DFT results

Calculations on In1 P1 S1 Zn1(11-20) surface (No. 160) (film thickness 4.0 Å) with PBEsol yield a surface energy of 0.5 J/m². Calculations on the (11-20) surface of BaRhPd2Ga4 (R-3m) (4.2 Å film) with MACE-MPA-0 (machine-learned potential) yield a surface energy of 0.8 J/m². Calculations on Ga1 Rh1 Y1(010) surface (No. 62) (film thickness 8.5 Å) with HSE06 (remark: doubtful: it includes the strain energy of another functional's geometry) yield a surface energy of 1.4 J/m². Calculations on Al3 Pd1 Sc3 Si2(10-10) surface (No. 189) (film thickness 5.7 Å) with r2SCAN yield a surface energy of 1.5 J/m². With r2SCAN, we obtain for As1 Cd1 Na1(001) surface (No. 62) (film thickness 12.0 Å) a surface energy of 0.5 J/m². Calculations on Au5 Hf1(010) surface (No. 65) (film thickness 12.0 Å) with SevenNet-l3i5 (machine-learned potential) yield a surface energy of 0.8 J/m². Calculations on zinc diphosphide(100) surface (No. 33) (film thickness 4.6 Å) with PBEsol yield a surface energy of 0.6 J/m². With HISS, we obtain for ThSi2-type yttrium disilicide(110) surface (No. 141) (film thickness 8.3 Å) (remark: doubtful: it includes the strain energy of another functional's geometry) a surface energy of 0.7 J/m². With LDA, we obtain for the (11-20) surface of HfNiP (P63/mmc) (7.4 Å film) (remark: doubtful: it includes the strain energy of another functional's geometry) a surface energy of 2.5 J/m². With r²SCAN+SOC, we obtain for Ag1 Al1 Se4 Zn2(100) surface (No. 121) (film thickness 14.4 Å) (remark: doubtful: it includes the strain energy of another functional's geometry) a surface energy of 0.6 J/m². Calculations on Ag1 Au8 In2(001) surface (No. 71) (film thickness 11.8 Å) with PBEsol yield a surface energy of 1.0 J/m². Calculations on Ca1 Co1 Ga4(001) surface (No. 51) (film thickness 6.8 Å) with HSE06 (remark: doubtful: it includes the strain energy of another functional's geometry) yield a surface energy of 1.1 J/m². Calculations on Au1 Mg1 Pd1 Y1(110) surface (No. 216) (film thickness 9.6 Å) with HSE06 (remark: doubtful: it includes the strain energy of another functional's geometry) yield a surface energy of 1.0 J/m². With HISS, we obtain for ordered PbS₀.₆Te₀.₄(010) surface (No. 166) (film thickness 4.3 Å) (remark: doubtful: it includes the strain energy of another functional's geometry) a surface energy of 0.2 J/m². Calculations on C4 Mo1 Nb1 Ti2(11-20) surface (No. 166) (film thickness 4.6 Å) with r²SCAN+SOC (remark: doubtful: it includes the strain energy of another functional's geometry) yield a surface energy of 3.4 J/m². Calculations on Pd4 Pt5 Rh1(110) surface (No. 123) (film thickness 7.8 Å) with N12 (remark: doubtful: it includes the strain energy of another functional's geometry) yield a surface energy of 2.0 J/m². Calculations on Au1 Fr1 Se1(100) surface (No. 63) (film thickness 7.3 Å) with r²SCAN+D4 yield a surface energy of 0.2 J/m². With PBEsol, we obtain for Cs1 F2(001) surface (No. 139) (film thickness 10.7 Å) a surface energy of 0.2 J/m². Calculations on La1 Mg2 Sn2 Zn2(11-20) surface (No. 166) (film thickness 9.4 Å) with r2SCAN yield a surface energy of 0.7 J/m². Calculations on the (110) surface of Cd2SeTe (I-42d) (4.4 Å film) with PET-MAD-S 1.6 (machine-learned potential) yield a surface energy of 0.3 J/m². With SOGGA, we obtain for Cu6 Ni1 Pt1(010) surface (No. 12) (film thickness 5.5 Å) (remark: doubtful: it includes the strain energy of another functional's geometry) a surface energy of 2.1 J/m². With PBEsol, we obtain for Al4 Fe5 W1(110) surface (No. 123) (film thickness 8.1 Å) a surface energy of 2.4 J/m². Calculations on the (100) surface of YPt2Si (Pnma) (10.9 Å film) with PBEsol yield a surface energy of 2.0 J/m². When Ga (Cmce) is measured, the mean surface energy is 0.77 J/m² (293 K). With LDA, we obtain for the (110) surface of Ga-III (I4/mmm) (14.0 Å film) (remark: doubtful: it includes the strain energy of another functional's geometry) a surface energy of 0.8 J/m².